Computed values

| crystal | method | remark | calculated optical bandgap at the G0W0/BSE level [eV] | lowest direct excitonic transition energy from G₀W₀ and the Bethe–Salpeter equation [eV] |
|---|---|---|---|---|
| spinel In2O4Zn | G0W0 with the Wannier-Mott model (from r2SCAN) | with the binding by the Wannier-Mott model | 3.12 | 3.16 |